crystal & symmetry & system & functional & D(E) averaged from about 0.4 eV below to about 0.4 eV above E$_F$ [states/eV per atom] \\
\hline
Sc$_4$MoAl$_3$ & I4/mmm, No. 139 & Ti$_\text{Sc}$ defect, Ti doping level: 25% & TM & 0.492 \\
PdIn$_2$ & I4/mcm, No. 140 & Pd$_\text{i}^{×}$ defect, 24 atoms per supercell & PBEsol & 0.408 \\
Ta4NbMo3 & Pmmm & neutral Nb-on-Ta antisite (next to 6 Mo, 2 Nb and 6 Ta), 32-atom cell & HSE06 & 0.805 \\
Ca$_5$Cu$_2$Cd & Fmmm, No. 69 & - & PBEsol & 0.703 \\
MgAg$_5$Bi$_2$Se$_8$ & P-42m, No. 111 & middle pair & LDA & 0.544 \\
MgIn$_8$Bi$_6$ & R-3, No. 148 & In$_\text{i}^{×}$ defect, 30 atoms per supercell & BEEF-vdW & 0.456 \\
TaMoN & P4/nmm, No. 129 & - & N12 & 0.283 \\
SrCu$_3$ & R-3m, No. 166 & Ag$_\text{Cu}$ defect (site 1 of 2), Ag doping level: 16.7% & r2SCAN+rVV10 & 0.370 \\